With DFT (PBEsol), we obtain for ordered In₀.₅Ga₁.₅O₃ in No. 8 an average first-shell bond length around the Ga site of 2.068 Å.